DFT (r2SCAN) run on scandium tantalum lead germanide ScTaPb2Ge2 (space group C2, No. 5) (remark: doubtful: it includes the strain energy of another functional's geometry) finished: energy of mixing from ScTaGe4 and ScTaPb4 in the F222 structure = 92.68 meV/atom
DFT (r2SCAN) run on scandium tantalum lead germanide ScTaPbGe3 (space group C2, No. 5) (remark: doubtful: it includes the strain energy of another functional's geometry) finished: energy of mixing from ScTaGe4 and ScTaPb4 in the F222 structure = 102.3 meV/atom